tetragonal Pd2GeSi (P4/mmm, tetragonal) was studied in DFT-PBE (remark: doubtful), where its cell parameter a equals 3.046 angstrom and its c equals 6.640 angstrom.
Cd2SSe (P-4m2) was studied in HSE06@PBE, where its calculated E_gap equals 1.63 eV.
MnCoNi4O8 (F-43m) was studied in DFT-r2SCAN, where its calculated Eg sampled on the k-grid (possibly larger than the full-zone gap, set to 0 when less than 0.1 eV) equals 0.00 eV.
Ga5AlN6 (Pm) was studied in DFT-PBEsol, where its average electron effective mass equals 0.19 m_0.
Within DFT-r2SCAN, Ruddlesden-Popper Sr2ZrO4 (I4/mmm) (+1% uniaxial strain along [110]) is found to have an average volume per atom of 15.6 Å³ per atom.
Pb2TiSnO6 (I4mm) was studied in PW91, where its calculated E_gap equals 2.49 eV.
Within DFT-PBE, monoclinic HfNb2TiC4 (C2/m, monoclinic) is found to have a calculated E_gap of 0.00 eV.
Pb3C2Ge (P3m1) was studied in DFT-PBE, where its mean density of states in a window of roughly ±0.4 eV centred on EF equals 0.237 states/eV per atom.
monoclinic Al2GeSiO7 (Cm, monoclinic) was studied in DFT-r2SCAN, where its average volume per atom equals 10.4 Å³ per atom.
orthorhombic Al4PAs2Sb (Pmm2, orthorhombic) (at the lattice parameters of Ga4PAs2Sb) was studied in MACE-MPA-0 (machine-learned potential) (remark: without LO-TO splitting), where its highest phonon wavenumber at q = 0 (without LO–TO splitting) equals 380 cm-1.
Within PET-OMAD-S (machine-learned potential), rhombohedral Rb3Y2P3 (R-3m, rhombohedral) is found to have an average volume per atom of 41.3 Å³ per atom.
Within PW91, cubic cobalt diselenide (CoSe2) (Pa-3, cubic) (at the lattice parameters of CoTe2) is found to have a net spin moment of 0.33 μB per atom.